At the RPBE + dilute-defect thermodynamics with r2SCAN vibrations level, Mo_{Si} in MoSi2 (I4/mmm) (remark: not checked against measurements; may not be converged with the cell's size) shows a log₁₀ of the thermal-equilibrium defect concentration per lattice site at 400 °C at exact stoichiometry of -31.9, a base-10 logarithm of the equilibrium number of defects per lattice site at 400 °C in off-stoichiometric material with 0.2 at.% excess molybdenum of -2.7 and a base-10 logarithm of the equilibrium number of defects per lattice site at 400 °C in off-stoichiometric material with 0.2 at.% excess silicon of -50.9.